{"formula": "[SnCl3(OH)]²⁻(aq)", "case": "seesaw, singlet", "xc": "ωB97M-V/SMD//B3LYP-D4 with no outer waters", "lowest Sn–Cl bond order (Wiberg)": 0.30, "Sn–Cl Wiberg bond index (highest value)": 0.57, "Sn–OH Wiberg bond index": 0.59}
{"formula": "[SnCl2(OH)2]²⁻(aq)", "case": "seesaw, singlet", "xc": "ωB97M-V/SMD//B3LYP-D4 with no outer waters", "lowest Sn–Cl bond order (Wiberg)": 0.28, "Sn–Cl Wiberg bond index (highest value)": 0.45, "Sn–OH Wiberg bond index": 0.56}
{"formula": "[SnCl2(OH)2(H2O)2] (solvent: water)", "case": "octahedral, singlet", "xc": "ωB97M-V/SMD//B3LYP-D4 with no outer waters", "lowest Sn–Cl bond order (Wiberg)": 0.67, "Sn–Cl Wiberg bond index (highest value)": 0.68, "minimum Sn–OH Wiberg bond order": 0.60, "WBI_max(Sn–OH)": 0.62, "smallest Wiberg bond order among the Sn–OH2 bonds": 0.27, "largest Sn–water Wiberg bond order": 0.28}